Simulation summary

Calculations on hexagonal ReB2 (P63/mmc) with r2SCAN meta-GGA yield a net magnetic moment of 0.00 μB/atom.
Calculations on wurtzite ZnTe with r²SCAN+rVV10 yield a net magnetic moment of 0.00 μB/atom.
Calculations on Ru$_{3}$TaH (Pm$\bar{3}$m) with r2SCAN meta-GGA yield a net magnetic moment of 0.00 μB/atom.
With r2SCAN meta-GGA, we obtain for TiHgO$_{3}$ (C2/m) a net magnetic moment of 0.00 μB/atom.
Calculations on KAsBr6 (R-3) with r²SCAN+rVV10 yield a net magnetic moment of 0.00 μB/atom.
With r²SCAN+rVV10, we obtain for ordered Sr$_{0.5}$Ca$_{0.5}$I$_{0.5}$Br$_{1.5}$ (Pc) a net magnetic moment of 0.00 μB/atom.
With r2SCAN meta-GGA, we obtain for Tl$_{2}$Na$_{3}$ (R$\bar{3}$m) a net magnetic moment of 0.00 μB/atom.
Calculations on LiCsO (Cmce) with r²SCAN+rVV10 yield a net magnetic moment of 0.00 μB/atom.